Computed values

r2SCAN+rVV10 gives CaPbBr4 (P2/m) an energy per unit area required to peel a layer from the bulk of 10.2 meV Å⁻², an E_exfoliation of 55 meV per atom and an interlayer binding energy for an energetically more favourable stacking of 10.6 meV Å⁻².

r2SCAN+rVV10 gives Pr(NH2SO3)3·2H2O (P-1, No. 2) (remark: 4f levels left out) an energy per unit area required to peel a layer from the bulk of 30.5 meV Å⁻², an E_exfoliation of 39 meV per atom, an exfoliation energy without layer relaxation of 38.2 meV Å⁻² and an ionisation energy of the monolayer of 7.10 eV.

r2SCAN+rVV10 predicts that the cobalt iron sulfide CoFeS2 (Aem2, No. 39) has an energy per unit area required to peel a layer from the bulk of 22.4 meV Å⁻², an E_exfoliation of 79 meV per atom, a vacuum potential jump across the isolated layer of 0.17 eV and a vertical distance between the top and bottom atoms of a layer of 2.61 Å.

r2SCAN+rVV10 predicts that CrSbS4 (C2/m, No. 12) has an energy per unit area required to peel a layer from the bulk of 17.2 meV Å⁻², an E_exfoliation of 62 meV per atom and an interlayer binding energy for an energetically more favourable stacking of 17.6 meV Å⁻².

r2SCAN+rVV10 predicts that Sr2P2Se6 (R-3) has an energy per unit area required to peel a layer from the bulk of 14.6 meV Å⁻², an E_exfoliation of 61 meV per atom, an ionisation energy of the monolayer of 6.20 eV and a 1L electron affinity of 3.42 eV.

r2SCAN+rVV10 gives C12H10Cu3N36O2 (P-1) an energy per unit area required to peel a layer from the bulk of 39.7 meV Å⁻², an E_exfoliation of 53 meV per atom, an ionisation energy of the monolayer of 7.27 eV and a 1L electron affinity of 5.63 eV.

r2SCAN+rVV10 predicts that the cobalt iridium telluride Co3IrTe8 (C2/m, No. 12) has an energy per unit area required to peel a layer from the bulk of 39.9 meV Å⁻², an E_exfoliation of 166 meV per atom, a work function of the layer of 5.16 eV, a vertical distance between the top and bottom atoms of a layer of 2.98 Å and a center-to-center distance between adjacent layers in the bulk of 5.53 Å.

r2SCAN+rVV10 gives SmHoS2Br2 (Pmm2, No. 25) (remark: 4f levels left out) an energy per unit area required to peel a layer from the bulk of 13.3 meV Å⁻², an E_exfoliation of 49 meV per atom, a vacuum potential jump across the isolated layer of 0.03 eV, a vertical distance between the top and bottom atoms of a layer of 6.28 Å and a center-to-center distance between adjacent layers in the bulk of 8.01 Å.

r2SCAN+rVV10 predicts that Ba3Hf2Se7 (Cmmm) has an energy per unit area required to peel a layer from the bulk of 22.8 meV Å⁻², an E_exfoliation of 51 meV per atom and an interlayer binding energy for an energetically more favourable stacking of 48.9 meV Å⁻².

r2SCAN+rVV10 predicts that AsTe2 (C2/m, No. 12) has an energy per unit area required to peel a layer from the bulk of 19.4 meV Å⁻², an E_exfoliation of 114 meV per atom and an exfoliation energy without layer relaxation of 30.9 meV Å⁻².

r2SCAN+rVV10 gives Zr2GeAsTe2 (P-4m2, No. 115) an energy per unit area required to peel a layer from the bulk of 25.6 meV Å⁻², an E_exfoliation of 61 meV per atom, a single-layer electronic density of states at the Fermi energy of 0.26 per eV per atom, a work function of the layer of 4.60 eV and a vertical distance between the top and bottom atoms of a layer of 6.91 Å.

r2SCAN+rVV10 gives the platinum selenide PtSe4 (P21/c, No. 14) an energy per unit area required to peel a layer from the bulk of 24.2 meV Å⁻², an E_exfoliation of 83 meV per atom, a single-layer electronic density of states at the Fermi energy of 0.27 per eV per atom, a monolayer band overlap of 0.08 eV and a work function of the layer of 5.05 eV.

r2SCAN+rVV10 predicts that the barium telluride Ba3Te2 (R-3m, No. 166) has an energy per unit area required to peel a layer from the bulk of 43.5 meV Å⁻², an E_exfoliation of 180 meV per atom and an ionisation energy of the monolayer of 2.67 eV.

r2SCAN+rVV10 gives Sb3AsTe6 (P21/m, No. 11) an energy per unit area required to peel a layer from the bulk of 31.2 meV Å⁻², an E_exfoliation of 86 meV per atom and an ionisation energy of the monolayer of 4.57 eV.

r2SCAN+rVV10 gives PSeS3 (P21/c, No. 14) an energy per unit area required to peel a layer from the bulk of 13.2 meV Å⁻², an E_exfoliation of 60 meV per atom, an ionisation energy of the monolayer of 6.25 eV and a 1L electron affinity of 4.12 eV.

r2SCAN+rVV10 predicts that tellurium (R-3m, No. 166) has an energy per unit area required to peel a layer from the bulk of 20.5 meV Å⁻², an E_exfoliation of 104 meV per atom and an interlayer binding energy for an energetically more favourable stacking of 22.7 meV Å⁻².